Au5 Pd5 Sc2 in C2/m, zinc-on-gold substitution (Zn_Au) (next to 4 Au, 6 Pd and 2 Sc), 1 in every 15 substituted | PBEsol | DOS near EF (about ±0.4 eV) 0.321 states/eV per atom
Al2 N4 Sc1 Y1 in R3m | PET-OMat-S (machine-learned potential) | B0 195 GPa
In6 N1 P2 Ti6 in C2/m | PBEsol | cell volume per atom 18.5 Å³/atom
InAl5P2Sb4 in P1, neutral P-on-Al antisite (site 5 of 5), 36-atom cell | r2SCAN | average outward movement of the atoms coordinating the defect site 0.077 Å | maximum host-atom displacement 0.286 Å
Au1 Co1 O2 in P6₃/mmc, nickel-on-cobalt substitution (Ni_Co), 1 in every 8 substituted | PBEsol | net spin magnetic moment per cell 0.966 μB | largest local spin magnetic moment μ_spin 0.794 μB
ordered Hf₀.₇₅Zr₀.₂₅C in Pm3̄m, neutral hafnium-site vacancy (V_Hf), 32-atom simulation cell, with respect to the elemental phases | r2SCAN (remark: doubtful: the cell's symmetry or starting geometry may have kept it from a lower structure) | E_form 9.50 eV
Al1 Ga2 Y6 in P6̄2m | LDA (remark: doubtful: it includes the strain energy of another functional's geometry) | formation energy per atom -0.35 eV/atom
Al1 Ta1 Ti1 W1 in F4̄3m, scandium-on-titanium substitution (Sc_Ti), 1 in every 8 substituted | r2SCAN+SOC | DOS near EF (about ±0.4 eV) 0.466 states/eV per atom
Br1 Cl3 Cs2 Sn1 in I4mm, (100)-oriented surface, t_film = 13.7 Å | mBEEF | electron affinity χ 2.56 eV
Ir7 Mo1 in Fm3̄m, silver-on-iridium substitution (Ag_Ir) (next to 12 Ir), 1 in every 28 substituted | r2SCAN (remark: doubtful) | energy of substitution 1.42 eV
Li2 O7 Sr1 Ta2 in I4/mmm, fluorine-on-oxygen substitution (F_O) (5-fold site), 1 in every 14 substituted | MGGAC (remark: doubtful) | net spin magnetic moment per cell 0.244 μB | largest local spin magnetic moment μ_spin 0.064 μB
Cd4ZnO5 in R3m, (11-20) surface, 5.2 Å film | HISS (remark: doubtful: it includes the strain energy of another functional's geometry) | γ_surf 0.86 J/m^2